Simulation summary

With HSE06, we obtain for an As dangling bond (backed by one As, one Ga and one In) near the interface of Al2O3 on As-terminated In0.5Ga0.5As(001) (1.4 Å into the In0.5Ga0.5As from interface 2, the lower As-terminated (001) face of In0.5Ga0.5As against Al2O3, total charge 0, reaction: As• + H2 → As-H + H) (remark: one path at one site in one model; the dangling bond's spin starts on another atom; the released atom ends up bonded, not free; not checked against measurements) an energy of the reaction-path starting point relative to the neutral dangling bond and H2 at infinite separation of -0.01 eV and a reaction energy referenced to isolated reactants, with the products fully separated of 1.56 eV.

Calculations on a Ga atom (with a share of the trapped electrons; neighbours O at 1.92, 1.93, 1.95 and 2.02 Å; nearest metal Zn at 3.07 Å; 1.85 Å from the defect) at an O vacancy (charge 0; the missing O was bonded to 3 In and 1 Ga; nearest metals Ga at 1.8 Å, In at 2.0 Å, In at 2.3 Å, In at 2.6 Å and Ga at 3.6 Å) in amorphous InGaZnO4 with HSE06 ΔSCF on r2SCAN geometries (remark: not checked against measurements; a learned potential made the glass; it may ionize in a larger cell) yield a Ga 2p core-level binding energy shift relative to the Ga average in the defect-free film of -0.27 eV.

With ωB97M-V/C-PCM//B3LYP-D4, we obtain for the aqueous cleavage of the Si-N bond of Si(SiH3)2(NH2)-NHSiH3 (a cluster model of silicon-rich nitride) by acid hydrolysis with H3O⁺ (plus 3 explicit H2O, etchant conc. 1 M, proceeding associatively) (remark: this method missed its lab check; ωB97M-V's Si-N barriers are far below those from measured etch rates) a ΔG‡ at 25 °C (maximum rise in G from the reactants or any prior minimum) of 38.7 kJ mol⁻¹ and a log10 k (Eyring, per bond, k in s⁻¹, 25 °C, 1 M etchant) of 6.0.

Calculations on the Zn_Ni defect 5.0 Å beneath the Ni/Si-terminated (010) surface of NiSi (indexed with b < a < c) with RPBE on rescaled rev-vdW-DF2 geometries (remark: the same calculation in rev-vdW-DF2 missed its lab check on pure metals) yield a Zn-for-Ni substitutional energy E_subst (reference states: pure solid Zn, pure ferromagnetic solid Ni) of 2.04 eV.

With r2SCAN+rVV10, we obtain for Pca2_1 Hf0.5Zr0.5O2:(Gd,Sc) with 3.12% Gd and 3.12% Sc on the cation sublattice and 1.56% charge-compensating V_O on the O sublattice (stress-free, one Hf15Zr15GdScO63 SQS, homogeneous ferroelectric reversal, oxygen shifting across the cation planes via the Pbcm phase) (remark: 4f levels left out) a volume per cation at the transition state of 32.94 Å3 and a calculated bandgap energy (at the transition state) of 3.7 eV.

With r2SCAN on r2SCAN+rVV10 geometries, we obtain for Ta-doped 2H-WSe2 (P63/mmc) with 4.17% of W sites substituted (6.7×10²⁰ cm⁻³) (layered crystal in bulk form, neutral dopant superlattice, r2SCAN+rVV10 cell parameters of the undoped host, SOC excluded) (remark: not checked against measurements) a change in VBM energy due to doping, with the host atom cores as reference of 0.069 eV, a VBM spectral weight of 96 %, a Ta-projected weight of the valence-band edge of 3.5 %, a doping-induced conduction band edge shift (aligned at the host cores) of 0.035 eV, a CBM spectral weight of 98 % and a Ta contribution to the conduction band minimum of 0.5 %.

Calculations on a threefold-coordinated Si atom with one dangling bond and three N neighbours, near the interface between Si3N4 and GaN(1-100) (5.0 Å into the amorphous Si3N4 from interface 2, total charge 0, reaction: Si• + H2 → Si-H + H) with HSE06 (remark: one path at one site in one model; the bonds that change differ from those named; the released atom ends up bonded, not free; an end point may not be fully relaxed; not checked against measurements) yield an energy of the reaction-path starting point relative to the neutral dangling bond and H2 at infinite separation of 0.68 eV, a relative energy of the transition state (zero: separated neutral dangling bond and H2 gas molecule) of 1.12 eV and a reaction energy referenced to isolated reactants, with the products fully separated of 0.78 eV.

With ωB97M-V//ωB97X-D3(BJ), we obtain for the gas-phase ion-pair formation e⁻ + Co(CO)(NO)(NCMe) → Co(CO)(NCMe)⁺ + NO⁻ + e⁻ (NCMe: acetonitrile) (remark: not checked against measurements; spin-contaminated) an Eth (thermochemical, 0 K) of 6.85 eV.

With r2SCAN, we obtain for Hf0.5Zr0.5O2 (polar orthorhombic Pca2₁) doped with Ga on 6.25% of the cation sublattice and charge-balanced by vacancies on 1.56% of O sites (biaxially strained (+1%) (001) film, single Hf15Zr15Ga2O63 SQS, coherent polarization reversal, O-crossing path through Pbcm (cation planes traversed)) (remark: not checked against measurements) a ferroelectric switching barrier of 169.5 meV per formula unit, a relative energy of the reversed state (initial state = 0, dopants not redistributed) of 6.4 meV per formula unit and a half of the polarisation reversal 2P_s along the c-axis of 74.3 μC cm⁻².

Calculations on randomly placed Si vacancies in NiSi2 (Fm-3m) (12.1 per 100 lattice sites, or 18% of the Si sites, atoms at rest, averaged over directions) with LDA + Kubo-Greenwood on PBEsol geometries (remark: not checked against measurements; not fully relaxed) yield a residual electrical resistivity of 117 micro-ohm cm and a residual electrical resistivity normalized by defect concentration of 9.7 μΩ cm per % of sites.

With PBEsol on r2SCAN geometries, we obtain for interstitial In in a-SiOₓ with stoichiometry parameter x = 1.5 (in charge state +1, EF = (E_VBM + E_CBM)/2, averaged over the most favourable site per cell) (remark: not checked against measurements; the glass is a bond-switching model) a solution energy with respect to elemental bulk In of 1.31 eV and a solution energy relative to a free indium atom of -1.42 eV.

Calculations on Ir(CH2CHCH2)(CO) on the silicon-terminated IrSi(011) surface, Miller index referred to axes b < a < c with rev-vdW-DF2 yield a shortest interfacial Ir–Si bond, adsorbate Ir to surface Si of 2.29 angstrom, a shortest bond from adsorbate Ir to surface Ir of 2.71 angstrom, a shortest interfacial C–Si bond, adsorbate C to surface Si of 1.96 angstrom, a maximum C–C bond distance in the adsorbate of 1.51 angstrom, a largest Ir-C bond length inside the adsorbate of 2.21 angstrom and a d(C–O) in the adsorbate of 1.16 angstrom.

With r2SCAN+rVV10, we obtain for one He atom in amorphous Al2SiO5 (at one cell's lowest site, centred 2.5 Å from the nearest atom of the undisturbed glass, closest contact He to O 2.65 Å, at rest) (remark: a learned potential made the glass; bonds of the glass change; counted from a lower form of the glass) a He Bader charge of -0.02 e, a largest atomic displacement u_max (glass atoms only) of 0.65 angstrom and a glass deformation energy E_def of 0.01 eV.

Calculations on an isolated [100] nanowire with a diameter of 1.17 nm, made of IrAl (No. 221) (24 atoms per unit cell, composition Al12Ir12, T = 300 K, transport along the wire axis) with r2SCAN (remark: not checked against measurements) yield a ballistic Landauer conductance of 11.4 G₀, a Sharvin conductance per unit area of 0.820 ×10¹⁵ S/m², a ballistic conductance per area normalized to the bulk value of 2.54 and a σ/σ_bulk (same constant τ) of 2.70.

With detailed balance with unit sticking on r2SCAN+rVV10//rev-vdW-DF2, we obtain for SiH3OCH(CH2N(CH3)2)(CH3) on a (111)-oriented Ni surface (remark: the same calculation in rev-vdW-DF2 missed its lab check on binding energies) a log10(kd/s⁻¹) for desorption at 200 °C of 7.3, a log10(kd/s⁻¹) for desorption at 300 °C of 8.9 and a log10(kd/s⁻¹) for desorption at 400 °C of 10.0.

Calculations on Zr(SiH3)4 → Zr(SiH3)3 + SiH3 (gas phase) with ωB97M-V//ωB97X-D3(BJ) (remark: not checked against measurements) yield a bond cleavage energy at 0 K of 2.29 eV.

Calculations on intact adsorbed 1,2,4-triazole on hydroxylated α-cristobalite SiO2(101) (single silanols, 4.9 OH/nm²) (θ = 0.61 nm⁻²) with r2SCAN on r2SCAN+rVV10 geometries yield an E_vac(with adsorbate) − E_vac(without adsorbate) of -0.31 eV.

With PBE0-D3(BJ)//ωB97X-D3(BJ), we obtain for the gas-phase dissociative electron attachment e⁻ + Sn(vinyl)4 → Sn(vinyl)3⁻ + C2H3 (remark: not checked against measurements) an Eth (thermochemical, 0 K) of 1.26 eV.

With scalar-relativistic Hartree-Fock, we obtain for the isolated neutral Ne–W diatomic system (lowest state found, impact parameter b = 0, vs. Ecm) (remark: not checked against measurements) a distance of closest approach r0 at E = 1000 eV of 0.512 angstrom and a distance of closest approach r0 at E = 3000 eV of 0.3506 angstrom.

With LAK on r2SCAN geometries, we obtain for an O atom (neighbours Ga at 1.85 Å (which has 4 O), Ga at 1.85 Å (4 O), Ga at 2.04 Å (6 O); 2.68 Å from the defect) at an O vacancy (charge +2; the missing O was bonded to 2 In and 1 Ga; nearest metals In at 2.4 Å, Ga at 2.6 Å, Ga at 2.8 Å, In at 3.0 Å and Ga at 3.2 Å) in amorphous In-Ga-Zn oxide (In:Ga:Zn = 1:2:1) (remark: such values missed their lab check; a learned potential made the glass) a ¹⁷O quadrupole coupling constant (C_Q) of 4.75 MHz and an EFG asymmetry parameter η of 0.80.

With ωB97M-V//ωB97X-D3(BJ), we obtain for the gas-phase dissociative ionization e⁻ + SiCl3(OMe) → SiCl2(OMe)⁺ + Cl + 2 e⁻ (remark: not checked against measurements) an Eth (thermochemical, 0 K) of 12.04 eV.

With LAK on r2SCAN geometries, we obtain for a Zn atom (bonded to 4 O at 1.90 to 2.17 Å) in amorphous multicomponent oxide with In, Ga and Zn cations in a mole ratio of 1:3:6 (pristine, quenched model 1) (remark: such values missed their lab check; a learned potential made the glass) a ⁶⁷Zn quadrupolar coupling constant C_Q of 28.0 MHz.

With HSE06 on r2SCAN geometries (VASP), we obtain for B_In at the ISF on the (111) plane in InP (No. 216) (0 charge state, referenced to the corresponding site in the bulk) (remark: not checked against measurements) an E_site at d = 0.4 Å from the fault center (cation-face side, hexagonal layer) of 0.029 eV, a site energy at 3.0 Å from the fault center toward the anion face (hexagonal stacking) of 0.057 eV and an E_site at d = 3.9 Å from the fault center (cation-face side, cubic layer) of -0.017 eV.

With scalar-relativistic MP2, we obtain for the isolated neutral Cd–Xe diatomic system (vs. Ecm, classical scattering on the repulsive part of V(r), lowest state found) (remark: not checked against measurements) a momentum transfer cross-section σmt at a collision energy of 100 eV of 5.67 Å² and a momentum transfer cross-section σmt at a collision energy of 300 eV of 3.65 Å².